TiGeO4 in #8 by DFT-r2SCAN -> volume 11.4 Å³ per atom
CuPt6Cr in #123, ordered P4/mmm structure with 33% unlike-atom pairs by DFT-PBEsol -> calculated band gap 0.00 eV